Calculated properties

Task: estimate the harmonic transition-state theory on RPBE//rev-vdW-DF2 result for SiH$_{3}$Cl* dissociation into SiH$_{3}$* and Cl* on Si-terminated Mo$_{3}$Si(110) with 7.4 preadsorbed Br atoms per nm² (cell cross-section 1.35 nm^2) (remark: the layer rearranges into a higher form than its reference, and a lower one may exist; an adsorbed state may be short-lived).
Answer: log10 of the backward rate constant in s⁻¹ (300 °C, per site at unit coverages) 12.7

Q: What does harmonic transition-state theory on optB88-vdW//rev-vdW-DF2 give for the reaction Rh(MeCp)(chd)* → Rh(cyclo[C(CH2)CHCHCHCH])(chd)* + H* on Rh(111) (chd: 1,3-cyclohexadiene) (remark: the same calculation in rev-vdW-DF2 missed its lab check on barriers; an adsorbate's ring lies on the surface, and has nearly left its metal)?
A: The log10 of the backward rate constant in s⁻¹ (300 °C, per site at unit coverages) is -8.3.